AlInBa₂O₅(0001) surface (P6₃/mmc, no. 194), top layer a half-occupied layer of BaO, then Al, from the bulk band edges
functional: r2SCAN meta-GGA
CBM depth below vacuum: 1.91 eV